Simulation summary

1. Mg5SSe4 (Immm): PBEsol+D3(BJ) (remark: doubtful: it includes the strain energy of another functional's geometry) formation energy -1.35 eV per atom
2. Rb2TlTaSe4 (I-42m): TM formation energy -0.95 eV per atom
3. Tl6WO12 (R-3): HSE06 (remark: doubtful: it includes the strain energy of another functional's geometry) formation energy -0.94 eV per atom
4. zinc tin diphosphide (P-4m2): PET-MAD-S 1.6 (machine-learned potential) formation energy -0.28 eV per atom [lab value: ZnSnP2 (I-42d): formation enthalpy = -86.6 kJ/mol]
5. CuAg2VTe4 (P-42m): PBEsol formation energy -0.14 eV per atom
6. Hf2ZrRh6Ga3 (Immm): r2SCAN formation energy -0.97 eV per atom
7. ordered Zr0.5Ti0.5Si (Amm2): SevenNet-l3i5 (machine-learned potential) formation energy -0.83 eV per atom
8. Nb2VN3 (Amm2): PBEsol formation energy -1.28 eV per atom